Simulation summary

When TiSnSe4 (space group C2/m) is calculated with rVV10, the calculated VBM–CBM gap is 0.00 eV.
When Ba3SiS4O (space group R3m) is calculated with HSE06 hybrid DFT, the calculated VBM–CBM gap is 3.95 eV.
We ran HISS on ZrPd6In (space group P4/mmm) and found that its calculated VBM–CBM gap is 0.00 eV.
We ran DFT-LDA on hexagonal La2O3 (space group P-3m1) (+0.75% uniaxial strain along [1-100]) and found that its calculated VBM–CBM gap is 3.69 eV. Measurements on unstrained La2O3 (P-3m1) find a band gap of 5.4 eV.